Calculated properties

crystal, symmetry, system, theory, remark, result
Co₂OS, "P4̄m2, #115", magnetic ordering: ferromagnetic, PBE+U, -, density of states within about 0.4 eV of the Fermi level 0.448 states/eV per atom; spin polarisation near the Fermi level -14.87 %; largest spin moment on one atom 2.053 μB
Mg₄SSe₂Te, "Amm2, #38", -, PET-OMAD-S (machine-learned potential), -, energy of formation -1.14 eV/atom
Ga₅AlN₆ (gallium aluminum nitride), "Cm, #8", -, PET-OMAD-S (machine-learned potential), -, bulk modulus 185 GPa
RbCoPBr, "Cc, #9", -, GGA-PBEsol, -, largest spin moment on one atom 1.529 μB
W₃MoSe₆Te₂, "P3m1, #156", "biaxial ε∥ = +0.75%, (0001) plane", DFT-LDA, -, volume 20.8 Å³/atom
KC (potassium carbide), "F4̄3m, #216", -, TPSS, -, density of states within about 0.2 eV of the Fermi level 3.500 states/eV per atom; mean Fermi velocity 0.829 10⁵ m/s
ZrGeO4, P2/c, -, rigid-ion Morse (force field), -, lowest optical phonon at the zone centre (negative if imaginary) 96.38 cm⁻¹
SnO₂ (tin oxide), -, 2D slab, r²SCAN, -, mean distance to the nearest neighbour 2.086 Å; height between the outermost atoms 1.974 Å; lattice constant a 3.183 Å; mean distance from the O site to its 3 nearest neighbours 2.086 Å
BaHF, "F4̄3m, #216", -, GGA-PBE, doubtful, hole mass (harmonic mean over directions) 6.681 m_e
Co-Cu-Sn compound CoCuSn₂, "P3̄m1, #164", -, PET-MAD-S 1.6 (machine-learned potential), -, volume 17.6 Å³/atom
InGaAlP₃ (indium gallium aluminum phosphide), "P3m1, #156", "biaxial ε∥ = -1%, (0001) plane", GW (G0W0 from PBE), -, calculated smallest direct gap 2.025 eV
Li₆CSe, "P6̄m2, #187", at 12 GPa, PET-OMAD-S (machine-learned potential), -, volume 10.5 Å³/atom